PtRuNb2 [P4/mmm] was studied in DFT-r2SCAN, where its crystallographic density Dx equals 12.49 g/cm³, its mean nearest-neighbour distance equals 2.769 Å, its cell parameter a equals 2.878 Å, its unit cell dimension c equals 7.734 Å and its mean distance d_avg of the 12 nearest atoms from the Pt site equals 2.882 Å.
Within DFT-PBEsol, fcc Ni is found to have a crystallographic density Dx of 9.392 g/cm³, a mean nearest-neighbour distance of 2.448 Å, a cell parameter a of 3.462 Å and a mean distance d_avg of the 12 nearest atoms from the Ni site of 2.448 Å. Measurements on it find a density of 8.9 g/cm³ (fibre) and a = 3.52 Å (fcc, 298 K).
Ga2PCl [R-3m] was studied in DFT-PBEsol, where its crystallographic density Dx equals 4.403 g/cm³, its mean nearest-neighbour distance equals 2.606 Å, its cell parameter a equals 3.761 Å, its unit cell dimension c equals 19.01 Å and its mean distance d_avg of the 6 nearest atoms from the Ga site equals 2.701 Å.
Within DFT-PBE, rocksalt MgO (-1.5% uniaxial strain along [110]) is found to have a crystallographic density Dx of 3.529 g/cm³, a mean nearest-neighbour distance of 2.108 Å, a shortest bond length from O to its first coordination sphere of 2.108 Å, a distance from O to its farthest first-shell neighbor of 2.134 Å and an average lateral strain of 0.271 %. In experiments on unstrained MgO (periclase, Fm-3m), the density is 3.6 g/cm³ (specific gravity).
Cd4Ni [I4/mmm] was studied in DFT-PBEsol, where its crystallographic density Dx equals 7.930 g/cm³, its mean nearest-neighbour distance equals 2.610 Å, its cell parameter a equals 4.248 Å, its unit cell dimension c equals 11.80 Å and its mean distance d_avg of the 8 nearest atoms from the Cd site equals 2.892 Å.
Within DFT-PBEsol, AlCuS2 [R-3m] is found to have a crystallographic density Dx of 3.519 g/cm³, a mean nearest-neighbour distance of 2.191 Å, a cell parameter a of 3.518 Å, a unit cell dimension c of 20.42 Å and a mean distance d_avg of the 4 nearest atoms from the S site of 2.332 Å. In the lab, AlCuS2 (I-42d) shows a density of 3.45 g/cm³.
In2CdSiO6 [P-6m2] was studied in DFT-r2SCAN, where its crystallographic density Dx equals 6.109 g/cm³, its mean nearest-neighbour distance equals 1.932 Å, its cell parameter a equals 3.458 Å, its unit cell dimension c equals 12.23 Å and its mean distance d_avg of the 5 nearest atoms from the Si site equals 1.851 Å.
ordered Ga0.75Al0.25Sb [Cc] was studied in DFT-PBEsol, where its crystallographic density Dx equals 5.223 g/cm³, its mean nearest-neighbour distance equals 2.649 Å, its cell parameter a equals 15.01 Å, its b lattice parameter equals 8.664 Å, its unit cell dimension c equals 7.502 Å and its lattice angle β of the conventional cell equals 109.5 °.